Simulation summary

AlIrSe3 in R-3 was studied in r2SCAN+rVV10, where its ρ equals 7.65 g cm⁻³, its energy relative to the most stable decomposition products equals 117 meV atom⁻¹ and its cohesive energy (E_coh) equals 4.47 eV per atom. trigonal Ti3Ag5Au2C2 in P-3m1 was studied in phonons alone in r2SCAN, at 300 K, where its mean free path of conduction electrons at 300 K with the r2SCAN meta-GGA equals 18.1 nm. The (010) surface of SrGa2Si4 in Cmc21 was studied in DFT-r2SCAN (remark: perhaps lowered by a distortion), where its surface energy σ equals 0.92 J/m^2. Within DFT-r2SCAN, cubic Ho6MgFeNi8Sb8 in F-43m is found to have a ρ of 8.64 g cm⁻³, an energy relative to the most stable decomposition products of 54 meV atom⁻¹ and a DOS at the Fermi level of 0.19 per eV per atom.